Calculated properties

With a mean-field microkinetic model on optB88-vdW//rev-vdW-DF2 (worse than guessing on published processes), we obtain for MoSi2 deposited by thermal ALD (MoCl5 pulse, then Si2H6 pulse) on Mo/Si-terminated tetragonal MoSi2(110) (doses: 10 Pa for 2 s then 100 Pa for 10 s, with 5 s purges) (remark: this model missed its lab check; some by-products' volatility is assumed; no growth of MoSi2; that may be false, as this functional puts deposition too far uphill; the amount may depend on the film's assumed reach) a net GPC (Mo, 100 °C) of 0.00 atoms/nm², a net GPC (Si, 100 °C) of 0.00 atoms/nm², a net GPC (Mo, 200 °C) of 0.00 atoms/nm² and a net GPC (Si, 200 °C) of 0.00 atoms/nm².